DFT results

With TASK, we obtain for an As vacancy near the interface of Al2O3 on As-terminated In0.5Ga0.5As(001) (3.8 Å into the In0.5Ga0.5As from interface 1, the upper As-terminated (001) face of In0.5Ga0.5As against Al2O3, at a site bonded to 2 Ga + 2 In) (remark: one site in one model; includes a wider rearrangement of the stack; the same calculation in HSE06 missed its lab check) an effective Hubbard correlation energy U of the defect at charge +2 of -0.84 eV and an effective Hubbard correlation energy U of the defect at charge +1 of 1.46 eV.
With r2SCAN on r2SCAN+rVV10 geometries, we obtain for the reaction Zn-O + H2 → Zn-H + H-O of one molecule with one Zn-O bond in amorphous Zn2SiO4 (at one 2.01 Å bond picked for a low product, with the attacked Zn bonded to 5 O, and the leaving O to 1 Si and 2 Zn at angles of 95° and 140° to the bond) (remark: barely checked against measurements; a learned potential made the glass; other bonds change too; probably about 0.2 eV too low, to judge by coupled cluster on molecules; the search is unsure in glasses with a metal; reducing the cations instead may be far more favourable) a saddle-point energy (isolated molecule + pristine glass taken as zero) of 1.13 eV and an activation energy E$_{a}$ from the lowest-energy pre-reaction state at the bond of 1.14 eV.
Calculations on an H atom (of a hydroxyl; nearest O at 0.972 and 2.04 Å; its O has In at 2.09 Å (which has 5 O), In at 2.28 Å (6 O), In at 2.41 Å (6 O)) at interstitial H (charge +1; as a hydroxyl; nearest metals In at 2.5 Å, In at 2.5 Å, In at 2.8 Å, In at 3.0 Å and In at 3.3 Å) in amorphous InGaZnO_x (In/Ga/Zn molar ratio 4/1/1) with r2SCAN meta-GGA (remark: such values missed their lab check, which had only other elements; a learned potential made the glass) yield a ²H quadrupolar coupling constant (C_Q) of 0.281 MHz and an asymmetry parameter η of the electric field gradient tensor of 0.04.
With PBE0-D3(BJ)//ωB97X-D3(BJ), we obtain for the reactant complex (RC) for the ligand-exchange reaction NiHCl + SiH$_{4}$ → NiH$_{2}$ + SiH$_{3}$Cl in the gas phase (triplet electronic state) (remark: not checked against measurements) an enthalpy change from the free reactants at 298 K of -36.2 kJ mol⁻¹.